First-principles data

rev-vdW-DF2 gives the band of the Si-O stretch of OH bonded to Si (mixed with the bend of OH bonded to Si; motion of the slab's own bonds; the higher in wavenumber of 2 such; one mode per cell) at the reacting site before the step O-MoOCl3* + H2S → O-MoOCl2(SH)* + HCl (earlier: MoOCl4 binds at O-H and loses Cl as HCl) on hydroxylated (101) face of α-cristobalite SiO2 with 4.9 OH nm⁻² present as single silanols (lateral cell size 1.6 nm²) a mean length of the stretching bonds of 1.645 Å.
r2SCAN+rVV10 predicts that the band of the Si-O stretch of O bonded to two Hf and Si (one mode per cell) at the reacting site after the step SiCl4 → SiCl3* + Cl* on m-HfO2(-111) surface without adsorbates (lateral cell size 1.3 nm²) (remark: the product may have lower forms) has a mean length of the stretching bonds of 1.604 Å and a Cartesian force constant between the bond's two atoms (along the bond) of 29.4 eV/Å².
r2SCAN+rVV10 gives the band of the symmetric C-H stretch of CH3 bonded to C (4 modes per cell) at the reacting site after the step Hf(NEtMe)4 → Hf(NEtMe)3* + NEtMe* on p(2×2) asymmetric-dimer phase of bare Ge(100) (lateral cell size 1.3 nm²) (remark: the product may have lower forms) a mean length of the stretching bonds of 1.094 Å and a Cartesian force constant between the bond's two atoms (along the bond) of 29.4 eV/Å².
rev-vdW-DF2 predicts that the band of the symmetric C-H stretch of CH3 bonded to Si (3 modes per cell) at the reacting site after the step O-H* + SiMe3(NMe2) → O-SiMe3* + HNMe2 on Si(111), with one OH on each top Si atom (1.2 nm² cell) (remark: an idealized termination; the product may have lower forms) has a mean length of the stretching bonds of 1.103 Å.
DFT-PBEsol predicts that the band of the symmetric C-H stretch of CH3 bonded to Si (3 modes per cell) at the reacting site after the step SiMe3(NMe2) → SiMe3* + NMe2* on Mo(110), with half a layer of O in threefold hollows (2×1) (1.1 nm² cell) (remark: the product may have lower forms) has a mean length of the stretching bonds of 1.104 Å.
r2SCAN+rVV10 gives the band of the Ga-O stretch of O bonded to Ga and W (mixed with the W-O stretch of O bonded to Ga and W; one mode per cell) at the reacting site after the step O-WF5* + H2O → O-WF4(OH)* + HF (earlier: WF6 binds at O-H and loses F as HF) on amorphous InGaZnO4 with 6.9 OH per nm² (1.2 nm² cell) (remark: one small patch, and a learned potential made the glass; the product may have lower forms) a mean length of the stretching bonds of 1.899 Å and a Cartesian force constant between the bond's two atoms (along the bond) of 7.2 eV/Å².
DFT-PBEsol predicts that the band of the Si-N stretch of NH2 bonded to Si (3 modes per cell) at the reacting site before the step N-H* + Si(nPr)(OMe)3 → N-Si(nPr)(OMe)2* + MeOH on β-Si3N4(0001) with 6.0 NH2 and 6.0 NH per nm² (1.5 nm² cell) has a mean length of the stretching bonds of 1.732 Å.
r2SCAN+rVV10 gives the band of the Si-H stretch of SiH bonded to three Ir (one mode per cell) at the reacting site after the step SiH3* → SiH2* + H* (earlier: SiH4 dissociates at its bond to H) on Ir(111) (clean) (lateral cell size 1.0 nm²) (remark: one H had left the Si atom beforehand, which the equation doesn't show; the product may have lower forms) a mean length of the stretching bonds of 1.481 Å and a Cartesian force constant between the bond's two atoms (along the bond) of 17.5 eV/Å².
DFT-PBEsol gives the band of the symmetric W-O stretch of O bonded to C and two W (mixed with the Mo-C stretch of C bonded to Mo and O; 2 modes per cell) at the reacting site after the step Mo(CO)6 → Mo(CO)5* + CO* on W(110) (clean) (lateral cell size 1.1 nm²) (remark: the product may have lower forms) a mean length of the stretching bonds of 2.116 Å.
DFT-PBEsol gives the band of the symmetric C-H stretch of CH3 bonded to Si (2 modes per cell) at the reacting site after the step SiMe3* → SiMe2* + Me* (earlier: SiMe3(NMe2) dissociates at its bond to NMe2) on Al(111) (clean) (lateral cell size 1.1 nm²) (remark: the product may have lower forms) a mean length of the stretching bonds of 1.105 Å.
r2SCAN+rVV10 predicts that the band of the Si-H stretch of SiH bonded to two Ge and Si (one mode per cell) at the reacting site after the step PH3(g) → PH2* + H* (at the two atoms of one dimer (bare Si and bare Si)) on clean Si0.25Ge0.75(001)-2×1 (lateral cell size 2.5 nm²) (remark: the product may have lower forms) has a mean length of the stretching bonds of 1.491 Å and a Cartesian force constant between the bond's two atoms (along the bond) of 16.3 eV/Å².
DFT-PBEsol predicts that the band of the symmetric C-H stretch of CH3 bonded to C (2 modes per cell) at the reacting site after the step SiH3(NiPr2) → SiH3* + NiPr2* on Ru(0001) (clean) (lateral cell size 1.0 nm²) (remark: the product may have lower forms) has a mean length of the stretching bonds of 1.102 Å.